Computed values

r2SCAN meta-GGA predicts that RbMn2SbS [I4mm] has a max. AM spin splitting of 0.65 eV, a mean altermagnetic spin-splitting energy ⟨ΔE⟩ of 0.294 eV and an energy of the lowest non-altermagnetic order relative to the lowest altermagnetic order of 1.5 meV per magnetic atom.